Computed values

Q: What does r2SCAN meta-GGA give for CuDyPbSe3 (space group Pnma) (remark: 4f moments left out)?
A: The net magnetic moment μ is 0.00 Bohr magnetons per atom.

Q: What does r2SCANh give for Zn16Ti7SiO32 (space group C2)?
A: The net magnetic moment μ is 0.00 Bohr magnetons per atom.

Task: estimate the r2SCAN meta-GGA result for ZrCu2Ba2Se5 (space group C2/m).
Answer: net magnetic moment μ 0.00 Bohr magnetons per atom

Task: estimate the r2SCAN meta-GGA result for Tl4Sm5 (space group I4/mmm) (remark: 4f moments left out; the magnetic order is undecided).
Answer: net magnetic moment μ 0.24 Bohr magnetons per atom

Task: estimate the r2SCAN meta-GGA result for Ga3Hf5 (space group P63/mcm) (remark: the magnetic order is undecided).
Answer: net magnetic moment μ 0.10 Bohr magnetons per atom

Q: What does r2SCAN meta-GGA give for Hf4Se (space group I-42d)?
A: The net magnetic moment μ is 0.00 Bohr magnetons per atom.

Q: What does r2SCAN meta-GGA give for CaCuSi2 (space group Cmcm)?
A: The net magnetic moment μ is 0.00 Bohr magnetons per atom.

Task: estimate the r2SCAN meta-GGA result for La3B2N4 (space group Immm).
Answer: net magnetic moment μ 0.00 Bohr magnetons per atom